| Compound | Symmetry | Method | Result | measured |
|---|---|---|---|---|
| B2 LaN | - | DFT (r2SCAN) | ρ 8.00 g cm⁻³; cohesive energy 5.29 eV per atom; electronic DOS g(EF) 0.093 per eV per atom | LaN (Fm-3m): cohesive energy 289 kcal/mol (six-coordinate structure); LaN (cubic, Fm-3m): density 6.73 g/cm³ (298 K) |
| V3CrB6 | Amm2 | DFT (r2SCAN) | formation energy -0.75 eV per atom | - |